{"compound": "Si", "space_group": "Fd-3m", "system": "C on Si's site at the 90° Shockley partial, Burgers vector 1/6⟨112⟩, line along ⟨110⟩, glide plane (111), core structure: glide set, with the double-period reconstruction, one defect per 15.4 Å of line", "method": "r2SCAN meta-GGA", "remark": "this method missed its lab check", "defect–dislocation binding energy for q = 0, positive for attraction [eV]": 0.90}
{"compound": "Mo", "space_group": "Im-3m", "system": "Si on Mo's site at the 1/2⟨111⟩ 71° mixed dislocation, Burgers vector b = 1/2⟨111⟩, ξ = ⟨111⟩, glide on (110), linear defect density of 1 per 8.1 Å", "method": "RPBE on PBEsol geometries", "remark": "the same calculation in r2SCAN missed its lab check in other metals", "segregation energy to the dislocation, sign chosen so that positive means attraction [eV]": 1.03}